Compound; Space group; Case; Theory; Remark; Relaxation energy (charge +1, from the geometry of charge +2) [eV]
beta-Ga2O3; C2/m; S substituting for O, 3-fold Ga-coordinated O site, mean distance 1.91 Å, total magnetic moment 0 μB for q = +2 and 1 μB for q = +1; HSE06; "a lower electronic state was found; one charge is never the lowest (negative U); from an extrapolated curve; such values missed their lab check"; 2.52